Computed values

Measurements on Bi (R-3m) find a work function of 4.22 eV (relatively uncertain, photoemission). With PBE, we obtain for the (11-20) surface of rhombohedral Bi in R-3m (11.5 Å film) a work function of 4.24 eV. Calculations on Ti_Hf (site 2 of 2) in hexagonal Hf₃Zr₅N₈ in P6̄m2 (dopant: Ti, 16.7%) with PBE yield a density of states within about 0.4 eV of the Fermi level of 0.256 states/eV per atom. Measurements on SnS (Pnma) find an ionisation energy of 4.71 eV (single crystal, 300 K, XPS). With LDA, we obtain for the orthorhombic tin monosulfide (010) surface in Pnma (d_slab = 4.0 Å) an ionization energy of 5.21 eV. With r2SCAN, we obtain for Pb_Ir in tetragonal LaIrGe in I4₁md (substitution level 1/10) a density of states within about 0.4 eV of the Fermi level of 0.649 states/eV per atom.